Crystal  Symmetry  System  Method  Remark  Result
FeNiSn  F-43m  -  PBEsol+SOC  doubtful: the k-mesh, or the interpolation on it, may be too coarse  density of electronic states g(E) within roughly 0.2 eV on either side of the Fermi level 1.519 states/eV per atom
Pt3Ni2  #2  non-spin-polarized  DFT-PBEsol  -  density of electronic states g(E) within roughly 0.2 eV on either side of the Fermi level 2.132 states/eV per atom; E − E(FM start) 31.12 meV per Ni atom
Rh4NiCu5  #156  lattice parameters set to Co4NiCu5 values  DFT-HSE06  -  density of electronic states g(E) within roughly 0.2 eV on either side of the Fermi level 0.390 states/eV per atom; spin polarization P close to the Fermi level -10.68 %; maximum local spin moment 1.003 μ_B
CuSi2  Fm-3m  -  SCAN  -  density of electronic states g(E) within roughly 0.2 eV on either side of the Fermi level 0.349 states/eV per atom; mean carrier speed at the Fermi energy 11.07 10⁵ m/s
Ga2STe2  #166  lattice parameters set to Sb2STe2 values  rev-vdW-DF2  -  density of electronic states g(E) within roughly 0.2 eV on either side of the Fermi level 0.610 states/eV per atom
CdMnO3  #140  -  optPBE-vdW  not the ground state  density of electronic states g(E) within roughly 0.2 eV on either side of the Fermi level 0.086 states/eV per atom; spin polarization P close to the Fermi level 87.96 %; maximum local spin moment 2.685 μ_B
NbCr3CN3  #156  -  DFT-PBEsol  -  density of electronic states g(E) within roughly 0.2 eV on either side of the Fermi level 0.428 states/eV per atom
TaWPtS6  #8  -  LDA (VWN)  doubtful: the average over energy may be far from the value at the Fermi level itself, and can even change the other way  density of electronic states g(E) within roughly 0.2 eV on either side of the Fermi level 0.426 states/eV per atom
B8 BeTe  -  5 GPa  DFT-r2SCAN  -  density of electronic states g(E) within roughly 0.2 eV on either side of the Fermi level 0.144 states/eV per atom
MgSc2Rh  #123  -  mBEEF  -  density of electronic states g(E) within roughly 0.2 eV on either side of the Fermi level 0.707 states/eV per atom
rock-salt YSe  Fm-3m  -  DFT-HSE06  -  density of electronic states g(E) within roughly 0.2 eV on either side of the Fermi level 0.424 states/eV per atom; mean carrier speed at the Fermi energy 10.01 10⁵ m/s
Ti3Ge  #223  -  DFT-r2SCAN  -  density of electronic states g(E) within roughly 0.2 eV on either side of the Fermi level 1.434 states/eV per atom
HfMnCoPt  #47  under biaxial strain of +1% in the (001) plane, other dimensions fixed  r²SCAN-L  -  density of electronic states g(E) within roughly 0.2 eV on either side of the Fermi level 0.476 states/eV per atom; mean carrier speed at the Fermi energy 3.877 10⁵ m/s; spin polarization P close to the Fermi level -82.89 %; maximum local spin moment 3.313 μ_B
Ti2FeCo  P4/mmm  -  DFT (LDA)  -  density of electronic states g(E) within roughly 0.2 eV on either side of the Fermi level 0.995 states/eV per atom; mean carrier speed at the Fermi energy 2.635 10⁵ m/s; maximum local spin moment 0.000 μ_B
Hf3SiO  #63  shear strain of +6.75% between the [100] and [010] directions  DFT-r2SCAN  -  density of electronic states g(E) within roughly 0.2 eV on either side of the Fermi level 0.266 states/eV per atom; total energy per atom referenced to zero strain 28.33 meV/atom; shear stress τ 8.572 GPa
NaCdSi  P4/nmm  on the lattice of NaAlSi  DFT-r2SCAN  -  density of electronic states g(E) within roughly 0.2 eV on either side of the Fermi level 0.285 states/eV per atom
NbTiMoS6  #156  under biaxial strain of +2% in the (0001) plane, other dimensions fixed  HSE06+D3(BJ)  -  density of electronic states g(E) within roughly 0.2 eV on either side of the Fermi level 0.271 states/eV per atom; total energy per atom referenced to zero strain 12.07 meV/atom; mean in-plane stress (negative in compression) 5.242 GPa
Sc4Pt3Zn  #123  -  DFT-r2SCAN  -  density of electronic states g(E) within roughly 0.2 eV on either side of the Fermi level 0.471 states/eV per atom
TcPt3O6  #65  biaxially strained by +3% in the (010) plane  AM05  doubtful: the result may owe much to the strain of another method's geometry  density of electronic states g(E) within roughly 0.2 eV on either side of the Fermi level 0.438 states/eV per atom
Ti3Ru2In3  #189  -  r²SCAN-L  -  density of electronic states g(E) within roughly 0.2 eV on either side of the Fermi level 0.793 states/eV per atom
W2NbGe2  P4/mbm  -  MS1  -  density of electronic states g(E) within roughly 0.2 eV on either side of the Fermi level 0.739 states/eV per atom
MoNiCuAl  #99  -  rev-vdW-DF2  -  density of electronic states g(E) within roughly 0.2 eV on either side of the Fermi level 0.509 states/eV per atom; mean carrier speed at the Fermi energy 4.645 10⁵ m/s
UNiP2  #129  biaxially strained by +1% in the (001) plane  PBEsol+SOC  -  density of electronic states g(E) within roughly 0.2 eV on either side of the Fermi level 1.332 states/eV per atom; maximum local spin moment 0.836 μ_B; maximum absolute local orbital moment 1.137 μ_B
PdTe2  P-3m1  +3% biaxial strain in the (10-10) plane, other dimensions held  DFT-PBEsol  -  density of electronic states g(E) within roughly 0.2 eV on either side of the Fermi level 0.499 states/eV per atom; mean carrier speed at the Fermi energy 6.060 10⁵ m/s; total energy per atom referenced to zero strain 17.62 meV/atom; mean in-plane stress (negative in compression) 3.680 GPa